First-principles data

DFT-PBEsol gives Sn3Si2Ge [Imm2, No. 44] (-1% biaxial strain in the (001) plane) a frequency of the lowest Γ-point optical mode (negative values denote imaginary frequencies) of 55.88 cm^-1.
DFT-PBEsol gives Y3ZrSn2 [P-4m2] a cell volume per atom of 26.5 Å³/atom.
DFT-HSE06 predicts that Ir4PdPt3 [I4/mmm, No. 139] has a cell volume per atom of 14.5 Å³/atom.
SCAN+rVV10 gives CdZnSi2Sb4 [I-4, No. 82] a cell volume per atom of 28.3 Å³/atom.
GLLB-SC gives Zr2Pt2GaSb [I-42d, No. 122] (remark: doubtful) an electron effective mass of 0.78 m_e.
AM05 predicts that BaPtBiO6 [P312] has a computed band-gap energy of 0.00 eV.
SCAN predicts that TaS2H [R3m, No. 160] (remark: doubtful: it includes the strain energy of another functional's geometry) has an E_form of -0.99 eV per atom.
PET-OMAD-S (machine-learned potential) predicts that cadmium silicon diarsenide [P-4m2, No. 115] has a bulk elastic modulus of 65 GPa.
optB88-vdW predicts that WMoSi2C4 [P3m1, No. 156] (+2% uniaxial strain along [0001]) has a cell volume per atom of 11.7 Å³/atom.
DFT-PBEsol gives Y3AlN [Pm-3m, No. 221] a cell volume per atom of 21.1 Å³/atom.
DFT-HSE06 gives GeCd2Zn3O6 [R3, No. 146] a computed direct gap Eg,dir of 2.780 eV and a directionally averaged hole effective mass (harmonic mean) of 0.839 m_e.
DFT-r2SCAN gives MgInGa4S8 [F-43m, No. 216] (remark: without LO-TO splitting) an ω_max(Γ) of 380 cm^-1.
DFT-HSE06 gives LaLu3S4F4 [Imm2, No. 44] a computed band-gap energy of 3.26 eV.
DFT-PBEsol predicts that Ta4CO [C2/m, No. 12] has a frequency of the lowest Γ-point optical mode (negative values denote imaginary frequencies) of 55.45 cm^-1.
PET-OMat-S (machine-learned potential) predicts that RbMgAsBr3Cl3 [P1] has a bulk elastic modulus of 14 GPa.
DFT-PBEsol predicts that Cu3Al [Imm2] has a frequency of the lowest Γ-point optical mode (negative values denote imaginary frequencies) of 102.6 cm^-1.